First-principles data

| Crystal | Symmetry | System | Method | Remark | Net spin on the atom (in its Voronoi cell) [electrons] |
|---|---|---|---|---|---|
| silicon | - | manganese in an interstitial position (Mn_{i}), charge +2, spin 5/2, about Td symmetry, nucleus: Si with 4 Si at 2.35 to 2.43 Å and 1 Mn at 2.48 Å, 2.48 Å from the atom with the most spin, mean of 4 alike | PBEsol on HSE06 geometries | - | 0.095 |
| 4H-silicon carbide | - | copper substituting for silicon (Cu_{Si}), 4H polytype, charge 0, spin 3/2, on the hexagonal site of Si, about C3v symmetry, nucleus: Cu with 4 C at 2.01 to 2.02 Å, part of the defect and with the most spin | DD-PBE0 on HSE06 geometries | - | 0.680 |
| α-quartz silica | - | complex of hydrogen in an interstitial position and nitrogen substituting for oxygen (H_{i}–N_{O}), charge -1, spin 1/2, about C1 symmetry, nucleus: Si with 4 O at 1.66 to 1.70 Å, 2.29 Å from the atom with the most spin | r2SCAN on HSE06 geometries | this charge is never the stable one | 0.260 |
| monoclinic hafnium oxide | - | carbon in an interstitial position (C_{i}), charge +1, spin 1/2, about C1 symmetry, nucleus: C with 2 O at 1.41 to 1.42 Å and 2 Hf at 2.32 to 2.39 Å, part of the defect and with the most spin | r2SCAN on HSE06 geometries | - | 0.609 |
| β-silicon nitride | P6_3/m | gold substituting for silicon (Au_{Si}), charge +1, spin 1, about C1 symmetry, nucleus: Si with 4 N at 1.70 to 1.76 Å, 1.76 Å from the atom with the most spin | r2SCAN on HSE06 geometries | - | 0.007 |